Calculated properties

r2SCAN+rVV10 gives CsAuSe$_2$S (C2/c, monoclinic) an electron density-of-states effective mass of 0.50 mₑ, an effective density of states in the conduction band at room temperature of 8.9e+18 cm⁻³, a gap to the next-higher conduction band of 0.41 eV, a m$_h$* of 0.93 mₑ, a m*$_{DOS}$,h of 1.4 mₑ and a N$_v$ at room temperature of 4.1e+19 cm⁻³.
r2SCAN+rVV10 gives In$_2$GeTe$_6$ (C2/c, monoclinic) an electron density-of-states effective mass of 2.0 mₑ, an effective density of states in the conduction band at room temperature of 7.3e+19 cm⁻³, a gap to the next-higher conduction band of 0.09 eV, a m$_h$* of 1.2 mₑ, a m*$_{DOS}$,h of 1.9 mₑ and a N$_v$ at room temperature of 6.4e+19 cm⁻³.
r2SCAN+U gives TlMnAlF$_6$ (Imma, orthorhombic) an electron density-of-states effective mass of 4.4 mₑ, an effective density of states in the conduction band at room temperature of 2.3e+20 cm⁻³, an energy separation to the next conduction band of the same spin of 0.34 eV, a m*$_{DOS}$,h of 26 mₑ, a N$_v$ at room temperature of 3.4e+21 cm⁻³ and an energy separation to the next valence band of the same spin of 0.26 eV.
DFT (r2SCAN) gives FeBeSi (I4mm, tetragonal) an electron density-of-states effective mass of 3.7 mₑ, an effective density of states in the conduction band at room temperature of 1.8e+20 cm⁻³, a gap to the next-higher conduction band of 1.66 eV, a m$_h$* of 0.42 mₑ, a m*$_{DOS}$,h of 1.2 mₑ and a N$_v$ at room temperature of 3.2e+19 cm⁻³.
DFT (r2SCAN) predicts that Ra2YbTaO6 (Fm-3m) has an electron density-of-states effective mass of 6.4 mₑ, an effective density of states in the conduction band at room temperature of 4.1e+20 cm⁻³, an energy separation to the next conduction band of the same spin of 2.93 eV, an energy offset to the CBM of the other spin channel of 2.88 eV, a m$_h$* of 2.6 mₑ and a m*$_{DOS}$,h of 2.8 mₑ.
DFT (r2SCAN) predicts that NaScH2P2O8 (Cc) has an electron density-of-states effective mass of 12 mₑ, an effective density of states in the conduction band at room temperature of 1.1e+21 cm⁻³, a gap to the next-higher conduction band of 0.00 eV, a m$_h$* of 12 mₑ, a m*$_{DOS}$,h of 12 mₑ and a N$_v$ at room temperature of 1e+21 cm⁻³.
r2SCAN+rVV10 predicts that Cs$_2$Pt$_3$Po$_4$ (Fmmm, orthorhombic) has an electron density-of-states effective mass of 1.1 mₑ, an effective density of states in the conduction band at room temperature of 2.9e+19 cm⁻³, a gap to the next-higher conduction band of 0.43 eV, a m$_h$* of 0.64 mₑ, a m*$_{DOS}$,h of 1.2 mₑ and a N$_v$ at room temperature of 3.3e+19 cm⁻³.
r2SCAN+rVV10 gives C$_{14}$H$_{14}$CoN$_2$O$_4$ (P-1, triclinic) an electron density-of-states effective mass of 3.0 mₑ, an effective density of states in the conduction band at room temperature of 1.3e+20 cm⁻³, an energy separation to the next conduction band of the same spin of 0.06 eV, a m*$_{DOS}$,h of 18 mₑ, a N$_v$ at room temperature of 1.9e+21 cm⁻³ and an energy separation to the next valence band of the same spin of 0.02 eV.
DFT (r2SCAN) gives Ga4SnS7 (Pc) an electron density-of-states effective mass of 0.58 mₑ, an effective density of states in the conduction band at room temperature of 1.1e+19 cm⁻³, a gap to the next-higher conduction band of 0.02 eV, a m$_h$* of 1.9 mₑ, a m*$_{DOS}$,h of 2.3 mₑ and a N$_v$ at room temperature of 8.5e+19 cm⁻³.
r2SCAN+rVV10 gives As1 Li2 Rb1 Se4 (I-42m, no. 121) an electron density-of-states effective mass of 0.54 mₑ, an effective density of states in the conduction band at room temperature of 1e+19 cm⁻³, a gap to the next-higher conduction band of 2.38 eV, a m$_h$* of 1.9 mₑ, a m*$_{DOS}$,h of 2.3 mₑ and a N$_v$ at room temperature of 8.7e+19 cm⁻³.
DFT (r2SCAN) gives Rb3IrH6 (Fm-3m) an electron density-of-states effective mass of 1.3 mₑ, an effective density of states in the conduction band at room temperature of 3.7e+19 cm⁻³, a gap to the next-higher conduction band of 0.75 eV and an E(VB) − E(VB−1) of 0.00 eV.
r2SCAN+rVV10 predicts that ordered Cs$_{0.5}$Rb$_{1.5}$AgBi (Pm, monoclinic) has an electron density-of-states effective mass of 0.22 mₑ, an effective density of states in the conduction band at room temperature of 2.6e+18 cm⁻³, a gap to the next-higher conduction band of 0.31 eV, a m$_h$* of 3.2 mₑ, a m*$_{DOS}$,h of 7.6 mₑ and a N$_v$ at room temperature of 5.3e+20 cm⁻³.